Calculated properties

At the AM05 level, Nb₂CSb MAX phase (space group P6₃/mmc) shows a DOS within ~0.2 eV of E_F of 0.591 states/eV per atom.
According to DFT-PBEsol, ZrCd₂Sb (space group I-4m2) (keeping the ZrZn₂Sb lattice) has a DOS within ~0.2 eV of E_F of 0.360 states/eV per atom, a mean carrier speed at the Fermi energy of 5.235 10⁵ m/s, a G_H of 79.86 GPa, a Young's modulus E in the Hill approximation of 209.9 GPa, a C11 of 266.1 GPa and a C12 of 204.7 GPa.